P63/mmc Mo2GaC(0001) on P2/c ScTaO4(110)
functional: r2SCAN+rVV10
remark: this method failed a lab check: work of separation
ideal work of separation: 1.72 J m-2

InP(111)A/GaAs(111)B, lattice match 3
functional: r2SCAN+rVV10
work of separation W_sep: 2.41 J m-2
smallest atom-to-atom distance between the two slabs: 2.39 Å
interface dipole Δ: -0.54 eV

Pd2Si(10-10)/TiSi(001)
functional: r2SCAN+rVV10
ideal work of separation: 3.52 J m-2
shortest nearest-neighbour distance across the interface: 2.36 Å
contact potential difference: 0.65 eV

film of Ba2Bi2O5(100) on CaZn2As2(10-11)
functional: r2SCAN+rVV10 with HSE06 band edges
ΔEv (film relative to the substrate): -1.95 eV
ΔEc (film relative to the substrate): -0.43 eV

Cmcm SrSn(111) on I4/mmm Ba2HfS4(110)
functional: r2SCAN+rVV10 with HSE06 band edges
remark: this method failed a lab check: a barrier's change between two metals on one substrate
Schottky barrier height for electrons: -0.50 eV
Schottky barrier height for holes: 2.12 eV

LaOF(001)/Pt(100)
functional: r2SCAN+rVV10
remark: an idealized interface; this method failed its lab check
clamped-ion inverse interface capacitance: -1.0 m²/F
clamped-ion EOT penalty: -0.3 Å

Ag(110)/LaRhO3(001)
functional: r2SCAN+rVV10
shortest nearest-neighbour distance across the interface: 2.10 Å
interface dipole Δ: -0.29 eV

YP(100) on top of YScO3(001)
functional: r2SCAN+rVV10 with HSE06 band edges
remark: this method failed a lab check: a barrier's change between two metals on one substrate
Schottky barrier height for electrons: 3.48 eV
Schottky barrier height for holes: 2.82 eV